First-principles data

[r2SCAN meta-GGA] Al₃LaO₆ [C2/c], Hf_La center, substitution level 1/4: substitutional energy = 3.4 eV
[r2SCAN meta-GGA] NiCo₃Pd₂Ir₂Si₄ [Fmm2]: D_calc = 10.62 g cm⁻³, avg. NN distance rNN = 2.295 angstrom, a = 7.047 angstrom, lattice parameter b = 7.059 angstrom, c = 11.89 angstrom, mean nearest-neighbour (NN) distance of nickel for a coordination number of 8 = 2.398 angstrom
[MS2] ZrMg₃ [P4/mmm]: DOS within ~0.4 eV of EF = 0.590 states/eV per atom
[r2SCAN meta-GGA] In₂Te [P3̄m1] (remark: doubtful): DOS within ~0.4 eV of EF = 0.261 states/eV per atom
[MACE-MPA-0 (machine-learned potential)] NiZnAs [F-43m], Ag substituting for Ni, 1 in 8: substitutional energy = 1.1 eV
[DFT (PBEsol)] SiWO5 [C2/c], V substituting for Si, 1 in 4: total magnetic moment per cell = 0.999 Bohr magnetons, largest local magnetic moment (spin contribution) = 0.212 Bohr magnetons
[r2SCAN+D3(BJ)] indium tantalate (001) [C2/m], 13.2 Å thick layer: E_vac − E_CBM = 5.7 eV
[AM05] Pb₆S₅Te (010) [C2/m], 12.8 Å thick layer: calculated band-gap energy = 1.2 eV